DFT results

| Formula | Case | Functional | Remark | Peak position of the electron-impact ionization cross section [eV] |
|---|---|---|---|---|
| gaseous n-C4F9 | name: nonafluorobutyl radical | binary-encounter-Bethe (BEB) theory on Hartree-Fock orbitals with an ωB97M-V threshold | not checked against measurements | 128 |